cubic diamond (C)
functional: LCBOP (force field)
remark: doubtful: it includes the strain energy of another functional's geometry
ΔE relative to R-3m (form 1): 24.78 meV/atom